Computed values

Formula, Space group, System, Theory, Remark, Result
IrPd3Al4, R3, -, r²SCAN, -, field gradient Vzz (Ir) 0.10 ×10²¹ V/m²; field gradient's asymmetry (Ir) 0.00; quadrupole coupling size (Ir) 1.91 MHz; highest NQR line (Ir) 0.955 MHz
Au2CaGeSe4, "I222, #23", -, r2SCAN+rVV10, -, quadrupole coupling size (Au) 565 MHz; highest NQR line (Au) 283 MHz; field gradient's asymmetry (Ge) 0.84
TiZrPb2O6, "R3m, #160", "W_{i} defect, growth conditions giving the lowest defect formation energy", r2SCAN with HSE06 band edges, further charges may be stable, formation energy with Fermi level at valence band top (charge +6) -7.51 eV; formation energy with Fermi level at valence band top (charge +5) -5.05 eV; formation energy with Fermi level at valence band top (charge +4) -2.97 eV; formation energy with Fermi level at valence band top (charge +3) -0.49 eV; formation energy with Fermi level at valence band top (charge +2) 2.25 eV; formation energy with Fermi level at valence band top (charge +1) 5.15 eV
baddeleyite-type HfO2, -, Ba_{Hf}–C_{O} center, HSE, the host may rearrange around Ba_Hf–C_O(+6); Ba_Hf–C_O(+6) may not be converged; the host may rearrange around Ba_Hf(0); the host may rearrange around C_O(+6); C_O(+6) may not be converged, binding energy (positive if they attract) (Ba_Hf(0) + C_O(+6) → Ba_Hf–C_O(+6)) 1.89 eV
Ni2TmGe2, "I4/mmm, #139", -, r²SCAN, -, permittivity at 633 nm (ε1) -0.85
Rh6CrV, "P-6m2, #187", -, r2SCAN + spin-orbit coupling, -, magnetic anisotropy constant 0.28 MJ/m³; magnetic anisotropy energy 0.19 meV per magnetic atom
AlLaTeO6, "P-31c, #163", p-type transport, HSE06 + spin-orbit coupling, -, highest power factor over relaxation time (300 K) 21 ×10¹⁰ W/(m K² s); highest power factor over relaxation time (600 K) 28 ×10¹⁰ W/(m K² s); highest power factor over relaxation time (900 K) 30 ×10¹⁰ W/(m K² s)
a-AlN, -, "Fe_{Al} defect, average over sites", HSE, this method failed its lab check in oxides; a learned potential made the glass, transition level above valence band (+1/0) 0.62 eV
IrTi3Zr2, "P6_3/mmc, #194", -, r²SCAN, -, field gradient Vzz (Ir) 26.6 ×10²¹ V/m²; field gradient's asymmetry (Ir) 0.00; quadrupole coupling size (Ir) 525 MHz; highest NQR line (Ir) 262 MHz
SnAg2Te3, "Cmc2_1, #36", -, r2SCAN+rVV10, -, "rms displacement at 298 K (Ag, a) 0.198 Å; rms displacement at 298 K (Ag, b) 0.210 Å; rms displacement at 298 K (Ag, c) 0.204 Å; rms displacement at 298 K (Sn, a) 0.134 Å; rms displacement at 298 K (Sn, b) 0.133 Å; rms displacement at 298 K (Sn, c) 0.128 Å"
orthorhombic Al2TiO5(011)/cubic PbSe(111) interface, -, -, r2SCAN+rVV10 with HSE06 band edges, this method missed its lab check, conduction offset (film less substrate) 1.03 eV
PtV2Ti, "P4_2/mmc, #131", -, r²SCAN, -, field gradient Vzz (Pt) -3.40 ×10²¹ V/m²; field gradient's asymmetry (Pt) 0.92
Ti2V2Mo, C2/m, -, r²SCAN, -, elastic constant (C15) -10.4 GPa; elastic constant (C25) -2.4 GPa
Al6AuPtLa2, "P4mm, #99", Mössbauer signal from 197Au nuclei, r²SCAN, -, quadrupole splitting (Au) 0.11 mm/s; field gradient Vzz (Au) 1.04 ×10²¹ V/m²; field gradient's asymmetry (Au) 0.00
Ga4ZnAs4S, "R3m, #160", -, r²SCAN, -, rms displacement along one axis at 0 K (Zn) 0.049 Å; rms displacement along one axis at 0 K (Ga) 0.043 Å; rms displacement along one axis at 0 K (As) 0.040 Å; rms displacement along one axis at 0 K (S) 0.051 Å
AuIr2Mg8, "C2/m, #12", Mössbauer signal from 193Ir nuclei, r²SCAN, -, quadrupole splitting (Ir) -1.45 mm/s; field gradient Vzz (Ir) -9.03 ×10²¹ V/m²; field gradient's asymmetry (Ir) 0.52
MnSr2As2, "Cmc2_1, #36", -, r2SCAN + spin-orbit coupling, -, "orbital moments (spins along c, Mn) 0.016 μB; orbital moments (spins along [−0.05 1 0], Mn) 0.015 μB"
CaAu2Al, R-3m, -, r²SCAN, -, field gradient Vzz (Au) 22.7 ×10²¹ V/m²; field gradient's asymmetry (Au) 0.00
Ag6AuF12, P-1, -, r²SCAN, -, field gradient Vzz (Au) -34.6 ×10²¹ V/m²; field gradient's asymmetry (Au) 0.08; quadrupole coupling size (Au) 457 MHz; highest NQR line (Au) 229 MHz
Ti3Ir2CuGa2Al, Amm2, -, r²SCAN, -, field gradient Vzz (Ir) 18.0 ×10²¹ V/m²; field gradient's asymmetry (Ir) 0.35; quadrupole coupling size (Ir) 355 MHz; highest NQR line (Ir) 181 MHz
RuCo6Sc12, "Im-3, #204", -, r²SCAN, -, mean spins by Hirshfeld partitioning (Co) 0.77 μB
Rh2O3(II)-type Fe2O3, -, -, r2SCAN + spin-orbit coupling, -, "orbital moments (spins along a, Fe) 0.017 μB; orbital moments (spins along c, Fe) 0.018 μB"
IrRuZnBa3O9, "P-3m1, #164", -, HSE, -, calculated least direct gap 1.34 eV
Ti8AuSn2, C2/m, -, r²SCAN, -, field gradient Vzz (Au) -31.8 ×10²¹ V/m²; field gradient's asymmetry (Au) 0.49; quadrupole coupling size (Au) 421 MHz; highest NQR line (Au) 219 MHz